DFT (LDA) run on CsK2P (space group Fm-3m) finished: mean electron mass = 0.36 m_e
DFT-r2SCAN run on orthorhombic AlCsSeS (space group Ama2) finished: volume = 36.5 Å³/atom
DFT-r2SCAN run on ScInTe2 (space group R-3m) finished: volume = 30.9 Å³/atom
DFT-r2SCAN run on tetragonal In₂ZnZr (space group P4/mmm) (remark: without LO-TO splitting) finished: top optical phonon = 208 cm-1
Stillinger-Weber (force field) run on tetragonal Hg₃ZnSe₄ (space group I4̄2m) finished: elastic constant C44 = 25.03 GPa, Poisson's ratio (Hill average) = 0.332, longitudinal speed of sound in a polycrystal = 3.295 km/s, transverse speed of sound in a polycrystal = 1.653 km/s, elastic Debye temperature = 184.6 K
AM05 run on rhombohedral AlMg₃Ca₂ (space group R3̄m) finished: energy of formation = -0.15 eV/atom
SOGGA run on tetragonal CuNiZrSi₂ (space group I4̄m2), uniaxially strained by -2.4% along [100] finished: density of states within about 0.2 eV of the Fermi level = 0.286 states/eV per atom, energy relative to the unstrained cell = 4.812 meV/atom, uniaxial stress, positive in tension = -4.561 GPa
rev-vdW-DF2 run on monoclinic La₆As₂PSb₃ (space group C2/m) finished: density of states within about 0.4 eV of the Fermi level = 0.212 states/eV per atom, energy of mixing from La2AsSb and La2PSb in the R-3m structure = 1.148 meV/atom